Simulation summary

Formula; Space group; Case; Theory; Remark; Result
TiTaN2; #141; rhodium–vacancy pair moving on the nitrogen sublattice, an ordered alloy; RPBE on r2SCAN geometries; the same calculation in r2SCAN missed its lab check; activation energy of diffusion at a fixed vacancy concentration 1.95 eV
WH2(O)Cl2 + SiH4 → WH3(O)Cl + SiH3Cl ligand-exchange transition state in the gas phase; -; singlet path; ωB97X-V; -; "W-Cl distance (breaking bond) 2.50 Å; W-Cl Mayer bond order (breaking bond) 0.55; Si-H distance (breaking bond) 1.75 Å; Si-H Mayer bond order (breaking bond) 0.38; W-H distance (forming bond) 1.78 Å; W-H Mayer bond order (forming bond) 0.53"
a-GaZnO (Ga:Zn = 1:5); -; Zn atom (bonded to 4 O at 1.94 to 2.06 Å), defect-free, quenched sample 7; HSE06 on r2SCAN geometries; "such values missed their lab check; a learned potential made the glass"; quadrupole coupling C_Q of ⁶⁷Zn -15.6 MHz
HfO2 (polar orthorhombic, No. 29) doped with Ca and W on 6.25% and 6.25% of the cation sites respectively; -; stress-free, one quasi-random Hf28Ca2W2O64 cell, single domain, axis 1 the long one and 3 along the polarization as counted from fluorite; GGA-PBEsol; not checked against measurements; "piezoelectric constant d33 -2.1 pm/V; piezoelectric constant d31 -4.0 pm/V; piezoelectric constant d32 -1.7 pm/V; piezoelectric constant d15 -2.9 pm/V; piezoelectric constant d24 8.1 pm/V; piezoelectric constant d33,f of a clamped film (along c) -3.82 pm/V"
vapor-phase conversion of HfH2F2 and BH3 into HfH3F and BH2F by exchange of ligands; -; -; collision-limit rate theory on PBE0-D3(BJ)//ωB97X-D3(BJ); "not checked against measurements; no saddle was found, and the real rate may be far lower; the pair may be trapped as a complex"; "log10 of an upper bound on the rate constant in cm³ molecule⁻¹ s⁻¹ (100 °C, high-pressure limit) -21.7; log10 of an upper bound on the rate constant in cm³ molecule⁻¹ s⁻¹ (200 °C, high-pressure limit) -18.9; log10 of an upper bound on the rate constant in cm³ molecule⁻¹ s⁻¹ (300 °C, high-pressure limit) -17.2; log10 of an upper bound on the rate constant in cm³ molecule⁻¹ s⁻¹ (400 °C, high-pressure limit) -15.9"
Ni3Al (trinickel aluminide); #221; randomly distributed Al vacancies, 2.9 per 100 lattice sites, or 12% of the Al sites, begun with parallel moments; GGA-PBEsol; any ferromagnetism of this host is weak, and may not be real; density of states at the Fermi level 0.86 states/(eV atom)
ZnO (zinc(II) oxide); -; lithium–silver defect pair (LiZn–AgZn), charge 0, spin 1, about Cs symmetry, nucleus: O with 2 Zn at 1.98 Å, 1 Li at 2.05 Å and 1 Ag at 2.10 Å, 2.1 Å from the atom with the most spin; PBEsol on HSE06 geometries; -; "isotropic ¹⁷O hyperfine coupling a -15.6 MHz; axial ¹⁷O hyperfine coupling b (A∥ = a + 2b) -22.0 MHz; quadrupole coupling eQVzz/h of ¹⁷O -5.57 MHz; net spin on the atom (in its Voronoi cell) 0.364 electrons"
a-InGaZnO (In:Ga:Zn = 2:3:1); -; "O atom (bonded to 1 In and 3 Ga; 3.56 Å from the defect) at an O vacancy (charge +2; the missing O was bonded to 2 In and 2 Ga; nearest metals Ga at 2.2 Å, In at 2.4 Å, In at 2.5 Å, Ga at 3.0 Å and Ga at 3.3 Å)"; r²SCAN; "not checked against measurements; a learned potential made the glass; without the cell's charged background, about 0.2 eV higher per unit of positive charge; with the core hole its sign may differ"; "initial-state O 1s binding-energy shift (relative to its element's mean in the defect-free film) 0.47 eV; initial-state O 1s binding-energy shift (relative to the same atom without the defect) 0.03 eV"
alpha-aluminum oxide; #167; iridium at an interstitial site (Ir_i), charge +2, spin 1/2, about Ci symmetry, nucleus: Al with 6 O at 1.81 to 2.09 Å, 2.87 Å from the atom with the most spin, mean of 2 alike; r2SCAN on HSE06 geometries; the isotropic part lacks core polarization; "isotropic ²⁷Al hyperfine coupling a -3.29 MHz; axial ²⁷Al hyperfine coupling b (A∥ = a + 2b) 0.65 MHz"
Al(CH2CHCH2)(C2H5)(ads) on Ni2Al3(10-11) with Al termination; -; -; RPBE//rev-vdW-DF2; the same calculation in rev-vdW-DF2 missed its lab check; formation energy (against Al(s), CH4(g) and H2(g)) 4.25 eV
single In adatom on Si(100)-(2×1), with one OH and one H on each dimer, and every OH on the same side of the row; -; -; transition-state theory on HSE06//r2SCAN+rVV10 with r2SCAN+rVV10's prefactor; "the same calculation in r2SCAN+rVV10 missed its lab check on barriers; may depend on the cell and k-mesh"; "rate per path of hopping in the second easiest direction (25 °C) 99 s⁻¹; rate per path of hopping in the second easiest direction (100 °C) 11000 s⁻¹; rate per path of hopping in the second easiest direction (250 °C) 2.2e+06 s⁻¹; rate per path of hopping in the second easiest direction (400 °C) 4.1e+07 s⁻¹"
silanol-terminated SiO2(101) in the α-cristobalite structure, αOH = 4.9 OH/nm² (single silanols only); -; "reaction O-Ni(acac)* + H2O + H2O → O-Ni(OH)* + Hacac + H2O (co-reactant's ligand exchange; following O-H* + Ni(acac)2 → O-Ni(acac)* + Hacac; the grafted Ni is bonded to one O and one OH of the surface), 1.63 nm² cell"; ωB97M-V//r2SCAN+rVV10; not checked against measurements; "co-adsorption energy of both molecules before reaction (negative if bound) -1.61 eV; reaction energy (from the separated reactants to the separated products) 1.26 eV; reaction energy (from the separated reactants to the adsorbed products, before desorption) -0.69 eV; desorption energy of both gaseous products 1.95 eV"
a-InGaZnO (In:Ga:Zn = 10:1:1); -; "In atom (neighbours O at 2.06, 2.10, 2.12, 2.15, 2.21 and 2.55 Å; nearest metal Zn at 2.92 Å; 7.58 Å from the defect) at an O vacancy holding one H (charge 0; as H on metal; the missing O was bonded to 3 In and 1 Ga; nearest metals Ga at 1.8 Å, In at 2.3 Å, In at 2.5 Å, In at 2.8 Å and In at 3.5 Å)"; HSE06 on r2SCAN geometries; "a learned potential made the glass; it may ionize in a larger cell; this form is never the stable one in HSE06"; "net s spin on the atom (in its PAW sphere) 0.001 electrons; net p spin on the atom (in its PAW sphere) 0.000 electrons; net d spin on the atom (in its PAW sphere) 0.000 electrons"
gaseous As(SiH3); -; name: (silyl)arsenic; G0W0@ωB97X-D3(BJ)//ωB97X-D3(BJ); not checked against measurements; "binding energy of occupied level 1 (counted from the highest, with levels of like energy grouped) 9.4 eV; binding energy of occupied level 2 (counted from the highest, with levels of like energy grouped) 9.9 eV; binding energy of occupied level 3 (counted from the highest, with levels of like energy grouped) 10.6 eV; binding energy of occupied level 4 (counted from the highest, with levels of like energy grouped) 12.8 eV; binding energy of occupied level 5 (counted from the highest, with levels of like energy grouped) 16.3 eV; binding energy of occupied level 6 (counted from the highest, with levels of like energy grouped) 17.3 eV"
ordered Ga0.5Al0.5Sb; #115; indium atom occupying an aluminum lattice site (InAl), an ordered alloy; DD-RSH-CAM; -; "distance from the In atom to its nearest neighbour, Sb (charge 0) 2.78 Å; displacement of the In atom from the lattice site (charge 0) 0.01 Å"
a-InZnO (In:Zn = 2:1); -; "O atom (bonded to 3 In and 1 Zn; 2.84 Å from the defect) at interstitial H (charge -1; as a hydroxyl; nearest metals In at 2.5 Å, Zn at 2.5 Å, In at 2.6 Å, In at 2.7 Å and In at 3.0 Å)"; r²SCAN; "not checked against measurements; a learned potential made the glass; it may ionize in a larger cell; metals trap two of the electrons, and in HSE06 such forms are almost never as stable as charge +1; without the cell's charged background, about 0.2 eV higher per unit of positive charge; with the core hole its sign may differ"; "initial-state O 1s binding-energy shift (relative to its element's mean in the defect-free film) -0.33 eV; initial-state O 1s binding-energy shift (relative to the same atom without the defect) -0.05 eV"